Calculated properties

DFT-r2SCAN gives YBO3 in R-3c a heat of formation of -3.3 eV per atom. r2SCAN+rVV10 predicts that InAsTe3 in Cm has a net magnetization of 0.0 Bohr magnetons per atom.